We ran PBEsol ΔSCF on r2SCAN+rVV10 geometries on a C atom (in C11H20O2; bonded to 3 H and C; one of 6 alike) of reacted 2,2,6,6-tetramethyl-3,5-heptanedione (enol) (turned into C12H23O2 (with CH3 from the slab, on Si)) on amorphous SiO$_{2}$ surface with OSiMe3 and OH densities of 2.1 and 2.1 nm⁻², respectively (coverage 0.69 per nm²) (remark: its lab check passed, but had no case like this; one small patch, and a learned potential made the glass; the surface is metastable, as it has a lower form; other products may be lower) and found that its core-level C 1s binding energy (from the vacuum level of the adsorbate-free surface, calibrated to one measured line) is 289.37 eV.
When a C atom (bonded to 3 H and C; one of 2 alike) of intact adsorbed iPrOH on OH-terminated m-HfO$_{2}$(001) (7.6 bridging OH nm⁻²) (coverage 0.95 per nm²) is calculated with PBEsol ΔSCF on r2SCAN+rVV10 geometries (remark: its lab check passed, but had no case like this), the core-level C 1s binding energy (from the vacuum level of the adsorbate-free surface, calibrated to one measured line) is 290.44 eV.